Computed values

We ran HSE06+D3 on tetragonal AgH₄MoNSe₄ (No. 82) (cell parameters taken from AgH₄MoNS₄) and found that its mean nearest-neighbour distance is 1.755 Å and its average Se-site bond length (first coordination sphere) is 2.318 Å. We ran DFT (r2SCAN) on WPd3 (P63/mmc) (on the lattice of WRh3) and found that its mean nearest-neighbour distance is 2.661 Å and its average Pd-site bond length (12 nearest neighbors) is 2.712 Å. We ran DFT (PBEsol) on trigonal Cd₂SnS₃ (No. 164) (cell parameters taken from Pb₂SnS₃) and found that its mean nearest-neighbour distance is 2.902 Å and its average Cd-site bond length (6 nearest neighbors) is 2.883 Å. We ran DFT (r2SCAN) on cubic YCu₄Al (No. 216) (cell parameters taken from ScCu₄Al) and found that its mean nearest-neighbour distance is 2.564 Å and its average Y-site bond length (16 nearest neighbors) is 2.891 Å.